crystal  space group  case  functional  remark  result
cubic Cd1 Mg3 Te4  No. 215  $\mathrm{Sn_{Mg}}$, an ordered alloy, in the growth that favours it most, with chemical potentials relative to the elements of 0 eV for Sn and -1.49 eV for Mg  r2SCAN+rVV10 with HSE06 band edges  not checked against measurements  formation energy (charge +2, Fermi level at VBM) -1.11 eV; formation energy (charge +1, Fermi level at VBM) -0.25 eV; formation energy (charge 0, Fermi level at VBM) 1.08 eV; formation energy (charge -1, Fermi level at VBM) 3.99 eV; formation energy (charge -2, Fermi level at VBM) 6.84 eV; defect formation enthalpy with the Fermi energy at midgap 1.08 eV
Ge(100)-(2×1), with one H on each dimer atom  -  C atom (in C2H6In; bonded to 3 H and In; one of 2 alike) of reacted InMe3 (split into C2H6In (on Ge) and CH3 (on Ge)), coverage 0.78 per nm²  HSE06 ΔSCF on r2SCAN+rVV10 geometries  not checked against measurements; other products may be lower  C 1s CLS (ref.: C bonded to 3 H and In in InMe3 gas) -0.94 eV
hydroxylated (-111) surface of monoclinic HfO$_2$ with 2.3 terminal and 2.3 bridging OH groups per nm²  -  C atom (in C12H30N4W; bonded to 3 H and N; C-N 1.48 Å) of reacted W(NtBu)2(NMe2)2 (turned into C12H31N4OW (with OH from the slab, on Hf and O)), coverage 0.57 per nm²  PBEsol ΔSCF on r2SCAN+rVV10 geometries  its lab check passed, but had no case like this; other products may be lower  binding energy E$_b$ of the carbon 1s level with respect to the vacuum level of the surface without adsorbates (calibrated to one measured line) 289.56 eV
CdS  F-43m  (111) surface, 20.4 Å slab, with a stepped cut in a cell of 8.31 × 8.31 Å at 60°  r²SCAN  may depend on the slab's thickness; on a k-mesh that may miss the band edges  calculated energy gap of the slab with surface states taken into account 1.16 eV
α-cristobalite SiO2(101) with 4.9 single silanols per nm²  -  reaction O-Sn(NMe2)(OH)2* + H2O → O-Sn(OH)3* + HNMe2 (co-reactant's ligand exchange; following O-H* + Sn(NMe2)4 → O-Sn(NMe2)3* + HNMe2 and then O-Sn(NMe2)3* + H2O → O-Sn(NMe2)2(OH)* + HNMe2 and then O-Sn(NMe2)2(OH)* + H2O → O-Sn(NMe2)(OH)2* + HNMe2; the grafted Sn is bonded to one O of the surface), 1.63 nm² cell  r2SCAN+rVV10  -  final length of the Sn-O bond formed in the reaction 1.94 Å
a-In–Ga–Zn–O with cation ratio In:Ga:Zn = 2:1:3  -  Ga atom (bonded to 4 O; 2.77 Å from the defect) at interstitial H (charge +1; as a hydroxyl; nearest metals Zn at 2.3 Å, Zn at 2.5 Å, Zn at 2.5 Å, Zn at 2.6 Å and Ga at 2.8 Å)  r²SCAN  not checked against measurements; a learned potential made the glass; without the cell's charged background, about 0.2 eV higher per unit of positive charge; with the core hole its sign may differ  initial-state Ga 1s binding energy relative to the average for gallium in the defect-free film -0.04 eV; initial-state Ga 1s core-level binding energy shift relative to the same atom in the defect-free structure 0.12 eV
a-In–Ga–Zn–O with cation ratio In:Ga:Zn = 1:4:1  -  O atom (bonded to 2 In and 1 Ga; 3.50 Å from the defect) at an O vacancy (charge +2; the missing O was bonded to 2 Ga and 1 Zn; nearest metals Zn at 2.0 Å, Ga at 2.3 Å, Ga at 2.6 Å, In at 3.0 Å and Ga at 3.7 Å)  r²SCAN  not checked against measurements; a learned potential made the glass; includes a lasting rearrangement of the glass; without the cell's charged background, about 0.2 eV higher per unit of positive charge; with the core hole its sign may differ  initial-state O 1s binding energy relative to the average for oxygen in the defect-free film 0.12 eV; initial-state O 1s core-level binding energy shift relative to the same atom in the defect-free structure -0.14 eV
hafnon (hafnium orthosilicate)  -  $\mathrm{Si_{Hf}}$-$\mathrm{Si_{Hf}}$ associate, charge +2, spin 1, about C1 symmetry, nucleus: O with 1 Si at 1.70 Å and 1 Hf at 2.36 Å, with the most spin  DD-PBE0 on HSE06 geometries  -  ¹⁷O isotropic hyperfine coupling constant -20.9 MHz; ¹⁷O dipolar hyperfine coupling T (A∥ = a$_{iso}$ + 2T) -66.1 MHz; ¹⁷O NQCC -15.1 MHz; Voronoi spin population of the atom 0.905 electrons
Cu2O  Pn-3m  interstitial Ca, in the lowest form on its migration path  DD-r2SCAN  a rival form or path lies close; not checked against measurements  relaxation volume in charge state +2 with the Fermi level at the valence band maximum 10.7 Å³; relaxation volume (charge state +2, electron reservoir at the CBM) 17.3 Å³
β-Si$_3$N$_4$(0001) (NH$_2$: 6.0/nm², NH: 6.0/nm²)  -  reaction N-H* + SiMe2(OMe)2 → N-SiMe2(OMe)* + MeOH (first ligand exchange), 1.50 nm² cell  r2SCAN+rVV10  -  E$_{HOMO}$ − E$_{vac}$ of the slab before the reaction step -4.24 eV; slab LUMO energy relative to vacuum before the reaction step -0.54 eV; transition-state shift in the cell's outward dipole with respect to the surface before the reaction step -0.25 e Å
Si on C's site near the interface of nitrided SiO2 on the polar faces of 4H-SiC  -  0.7 Å into the 4H-SiC from interface 1, the Si face, (0001), of 4H-SiC against nitrided SiO2, at a site bonded to 4 Si  TASK  one site in one model; includes a wider rearrangement of the stack; the same calculation in HSE06 missed its lab check  U_eff = E(q+1) + E(q−1) − 2E(q) at q = +1 1.57 eV
Be and Zr co-doped wurtzite GaN (4.17% and 4.17% of cation sites, respectively)  -  stress-free, one quasi-random Ga44Be2Zr2N48 cell, lowest unconstrained path found for polarization reversal in 48 formula units  r²SCAN  not checked against measurements  ferroelectric switching energy barrier 107.4 meV per formula unit
amorphous Ga-Zn-O with Ga:Zn = 1:1  -  Ga atom (bonded to 5 O; 2.30 Å from the defect) at interstitial H (charge +1; as a hydroxyl; nearest metals Zn at 2.3 Å, Ga at 2.3 Å, Zn at 2.4 Å, Ga at 2.6 Å and Ga at 2.6 Å)  r²SCAN  not checked against measurements; a learned potential made the glass; without the cell's charged background, about 0.2 eV higher per unit of positive charge; with the core hole its sign may differ  initial-state Ga 1s binding energy relative to the average for gallium in the defect-free film -0.34 eV; initial-state Ga 1s core-level binding energy shift relative to the same atom in the defect-free structure 0.13 eV
α-tellurium(IV) oxide  No. 92  $\mathrm{Mn_{i}}$  r²SCAN  this charge state isn't settled  r$_{min}$(Mn–O), charge state q = +4 1.77 Å; r$_{min}$(Mn–O), charge state q = +3 1.87 Å; r$_{min}$(Mn–O), charge state q = +2 2.03 Å; r$_{min}$(Mn–O), charge state q = -1 1.85 Å; r$_{min}$(Mn–O), charge state q = -2 1.95 Å
initially bare Si(111), with adatoms and rest atoms (2×2), then modified (added H: 15.6 per nm²)  -  recoil ejection of SiH3 from the surface, kick along the outward normal to the group SiH3 as a whole, which has 1 Si-Si bond to the surface and whose Si lies 0.73 Å below the highest atom, 1.54 nm² cell at 0 K, one trajectory after a recoil of 3.928 eV  r2SCAN molecular dynamics  -  maximum magnitude of the restoring force acting on the outgoing SiH$_3$ 2.10 eV/Å; SiH$_3$ displacement along the outward normal at peak force 0.76 Å; outgoing polar angle θ$_{out}$ of SiH$_3$ at the point of escape 12 °; E$_{trans}$,∥(SiH$_3$) on clearing the surface 0.01 eV; internal kinetic energy E$_{kin}$,int of SiH$_3$ on clearing the surface 0.00 eV; kinetic energy E$_k$ of the slab as the SiH$_3$ comes free of the surface 0.22 eV
scandium-doped P6₃mc GaN with 1.39% substitution on the gallium sublattice (6.1×10²⁰ dopant atoms/cm³)  -  periodic array of neutral dopants, at the undoped r2SCAN lattice, no spin-orbit coupling  r²SCAN  not checked against measurements  number of free carriers per dopant atom in the host bands 0.00